1. Al2NiMn (space group P4/mmm), (110) slab, t_film = 9.9 Å: GGA-PBE density of states within about 0.2 eV of the Fermi level 0.564 states/eV per atom, spin polarisation near the Fermi level -22.62 %, largest spin moment on one atom 2.914 μB
2. W3MoSi8 (space group Immm), (010) surface, 11.8 Å film: vdW-DF-cx density of states within about 0.2 eV of the Fermi level 0.439 states/eV per atom